La2BiTe (space group I41/amd), (001) surface, 9.7 Å film
functional: hybrid DFT (HSE06)
remark: doubtful: it includes the strain energy of another functional's geometry
specific surface energy: 0.4 J m-2

trigonal Yb₂CN₂O₂ (space group #164), Si_C, sublattice concentration 1/4
functional: SevenNet-l3i5 (machine-learned potential)
substitution energy E_sub: 2.4 eV

CdZn2Te3 (space group Imm2), (010) surface, 19.7 Å film
functional: hybrid DFT (HSE06)
theoretical lowest direct band-gap energy E_dir: 2.109 eV

LaAu, (001) surface slab, ~9 Å thick, outermost Au replaced by Ag
functional: TASK
density of electronic states g(E) within roughly 0.2 eV on either side of the Fermi level: 0.894 states/eV per atom

tetragonal Ti₂CrIr₂CoGa₂ (space group #115), vanadium on the chromium site, sublattice concentration 1/4
functional: MACE-MPA-0 (machine-learned potential)
substitution energy E_sub: -0.5 eV

tetragonal Cu₂CrS₄ (space group #121), free-standing 2D crystal, layer count 3
functional: hybrid DFT (HSE06)
ionisation energy: 6.0 eV

monoclinic Y₆SiTe₃S₂ (space group #12), (1 0 0) surface plane, 10.0 Å slab
functional: hybrid DFT (HSE06)
work function Φ: 2.9 eV

triclinic Zr₆Fe₃Al₈Ni (space group #2), widely separated impurity pair
functional: hybrid DFT (HSE06)
remark: not the ground state
density of electronic states g(E) within roughly 0.4 eV on either side of the Fermi level: 0.463 states/eV per atom
spin polarisation near the Fermi level: 22.48 %
net μ_spin per cell: 9.324 μ_B
largest local magnetic moment (spin contribution): 3.210 μ_B

orthorhombic SrMgGe₃ (space group #63), (0 0 1) surface plane, 4.0 Å slab
functional: HSEsol
remark: doubtful
density of electronic states g(E) within roughly 0.2 eV on either side of the Fermi level: 0.310 states/eV per atom

LaRh2Zn5 (space group Immm)
functional: PET-MAD-S 1.6 (machine-learned potential)
bulk elastic modulus: 81 GPa

TaNi2Ga (space group Fm-3m), (110) surface, 4.2 Å film
functional: hybrid DFT (HSE06)
remark: doubtful: it includes the strain energy of another functional's geometry
specific surface energy: 2.1 J m-2

tetragonal Fe₄Pt₃Ni (space group #123), (1 1 0) surface plane, 3.8 Å slab
functional: SOGGA
net magnetic moment μ: 1.8 Bohr magnetons per atom

HfTiS2Se2 (space group C2/m), P substituting for S, 1 in 12
functional: rVV10
density of electronic states g(E) within roughly 0.4 eV on either side of the Fermi level: 0.208 states/eV per atom

tetragonal Ga₂Se₂Te (space group #109)
functional: hybrid DFT (HSE06)
theoretical E_gap: 2.7 eV

MgY2Cu2 (space group P4/mbm)
functional: r2SCAN+SOC
remark: doubtful
density of electronic states g(E) within roughly 0.2 eV on either side of the Fermi level: 0.923 states/eV per atom

tetragonal La₃Zn₂ (space group #139), (1 0 1) surface plane, 11.0 Å slab
functional: DFT (r2SCAN)
specific surface energy: 1.0 J m-2

tetragonal La₂Ir₃RhGe₄ (space group #115), Ir_Ge (q = 0) (site 3 of 3), 30-site supercell, all Δμ = 0 relative to the elemental phases
functional: hybrid DFT (HSE06)
remark: doubtful: it includes the strain energy of another functional's geometry
E_f: 2.3 eV

Nb5W4 (space group I4/mmm), Hf substituting for Nb (8-fold site), 1 in 15
functional: hybrid DFT (HSE06)
density of electronic states g(E) within roughly 0.4 eV on either side of the Fermi level: 0.705 states/eV per atom

trigonal TaMoSi₂C₄ (space group #156), W_Mo, sublattice concentration 1/4
functional: DFT-PBEsol
density of electronic states g(E) within roughly 0.4 eV on either side of the Fermi level: 0.344 states/eV per atom

monoclinic Ba₂ZnO₃ (space group #15), Si_O (site 1 of 4), sublattice concentration 1/12
functional: DFT (r2SCAN)
theoretical largest spacing between adjacent energy levels near the Fermi level: 1.221 eV
theoretical HOMO-LUMO gap: 1.221 eV

trigonal Ba₃Sc₂TaO₉ (space group #164)
functional: hybrid DFT (HSE06)
density of electronic states g(E) within roughly 0.4 eV on either side of the Fermi level: 0.438 states/eV per atom

TiWN2 (space group P3m1)
functional: r2SCAN+D3(BJ)
density of electronic states g(E) within roughly 0.2 eV on either side of the Fermi level: 0.600 states/eV per atom

AgBSe₂, (110) surface slab, ~8 Å thick, indexed on the ordered crystal's axes, outermost Se replaced by Te
functional: DFT (LDA)
ionisation energy: 5.2 eV

tetragonal ThPt₂ (space group #139)
functional: SOGGA
volume: 20 Å^3/atom